Calculated properties

| crystal | space group | theory | result |
|---|---|---|---|
| MgAg$_{2}$K$_{2}$Cl$_{6}$ | R$\bar{3}$m | r²SCAN+rVV10 | NN Ag–Cl separation 2.45 Å; NN Mg–Cl separation 2.48 Å; NN K–Cl separation 3.17 Å |
| SnPt$_{12}$Hf$_{3}$ | P4/mmm | DFT-r2SCAN | NN Hf–Pt separation 2.80 Å; first-neighbor distance r(Pt–Pt) 2.81 Å; NN Pt–Sn separation 2.83 Å |